When F_O in cubic yttria (charge 0, spin 1/2, about C1 symmetry, nucleus: Y with 5 O at 2.21 to 2.37 Å and 1 F at 2.60 Å, with the most spin) is calculated with HSE06 (remark: hardly checked against measurements for such a metal; this charge is never the stable one; the orbital term is left out, and may be large; the isotropic part lacks core polarization), the A_iso(⁸⁹Y) is -67.4 MHz and the ⁸⁹Y uniaxial hyperfine constant (A∥ − a_iso)/2 is -2.97 MHz.